With MS2, we obtain for monoclinic TlGaAl<sub>2</sub> [P2/m] a density of states within about 0.4 eV of the Fermi level of 0.427 states/eV per atom.
Calculations on a neutral Ir vacancy in WIrO4 [I41md] (24-atom cell) with r²SCAN yield a density of states within about 0.4 eV of the Fermi level of 0.219 states/eV per atom.